Computed values

Task: estimate the LAK on r2SCAN geometries result for a Zn atom (bonded to 4 O; 3.91 Å from the defect) at an O vacancy (charge +2; the missing O was bonded to 4 Zn; nearest metals Zn at 2.1 Å, Zn at 2.6 Å, Zn at 2.7 Å, Zn at 2.8 Å and Zn at 3.4 Å) in a-Ga-Zn-O (cation ratio Ga:Zn = 1:5) (remark: such values missed their lab check; a learned potential made the glass).
Answer: ⁶⁷Zn NQCC (C_Q) -8.0 MHz

Task: estimate the LAK on r2SCAN geometries result for a Zn atom (bonded to 3 O; to 4 O without the defect; 2.51 Å from the defect) at an O vacancy (charge 0; the missing O was bonded to 1 In and 3 Zn; nearest metals In at 2.1 Å, Zn at 2.2 Å, Zn at 2.5 Å, Zn at 2.7 Å and Zn at 3.1 Å) in a-In-Zn-O (cation ratio In:Zn = 1:5) (remark: such values missed their lab check; a learned potential made the glass; it may ionize in a larger cell).
Answer: ⁶⁷Zn NQCC (C_Q) 55.7 MHz

Task: estimate the r²SCAN result for a Zn atom (bonded to 4 O; 2.85 Å from the defect) at an O vacancy holding one H (charge +1; as H on metal; the missing O was bonded to 1 In, 1 Ga and 2 Zn; nearest metals Zn at 1.9 Å, Zn at 2.0 Å, Ga at 2.4 Å, In at 2.4 Å and Zn at 2.9 Å) in amorphous InGaZnO_x (In/Ga/Zn molar ratio 1/3/6) (remark: such values missed their lab check; a learned potential made the glass).
Answer: ⁶⁷Zn NQCC (C_Q) 30.0 MHz and asymmetry parameter of the nuclear quadrupole interaction 0.20

Task: estimate the HSE06 on r2SCAN geometries result for a Zn atom (with a share of the trapped electrons; neighbours O at 1.94, 1.98 and 2.00 Å; nearest metal Zn at 2.50 Å; 1.76 Å from the defect) at an O vacancy with one H 3.9 Å away (charge -1; as H on metal; the missing O was bonded to 4 Zn; the metals nearest to the vacant site are Zn at 1.6 Å, Zn at 1.8 Å, Zn at 1.9 Å, Zn at 2.1 Å and Zn at 2.9 Å) in a-Ga-Zn-O (cation ratio Ga:Zn = 1:2) (remark: such values missed their lab check; a learned potential made the glass; it may ionize in a larger cell; metals trap two of the electrons, and in HSE06 such forms are almost never as stable as charge +1).
Answer: ⁶⁷Zn NQCC (C_Q) 14.0 MHz and asymmetry parameter of the nuclear quadrupole interaction 0.49